Ga2AlCrO6 (R3, no. 146) was studied in r2SCAN+U, where its calculated smallest direct gap equals 3.87 eV.

Na2SrHgSb2 (Pmc21, no. 26) was studied in r2SCAN+rVV10, where its distance to the convex hull equals 0.0 meV per atom, its cohesive energy equals 2.47 eV per atom, its volumetric mass density equals 5.52 g/cc and its formation enthalpy with spin-orbit coupling equals -0.721 eV per atom.